{"compound": "Sc2SeTe2", "space_group": "Cc", "method": "evGW0@PBEsol", "calculated E_gap [eV]": 1.61}